Simulation summary

formula & system & theory & remark & passivation reaction energy (negative if exothermic) exchanging atoms with O2 molecules and H2 molecules (Fermi level at mid-gap of GaAs) [eV] & passivation reaction energy (negative if exothermic) from H2O, releasing 1/2 H2 (Fermi level at mid-gap of GaAs) [eV] \\
\hline
Ga dangling bond (backed by two As and one O) with added OH near the interface of Al2O3 on Ga-terminated GaAs(001) & 0.7 Å into the GaAs from interface 1, the upper cation-terminated (001) face of GaAs against Al2O3 & r²SCAN & one site in one model; the site was built around H, so may be tight; a lower structure may be missing; the passivant also bonds to other atoms; its depth differs with its charge; not checked against measurements & -4.06 & -1.58 \\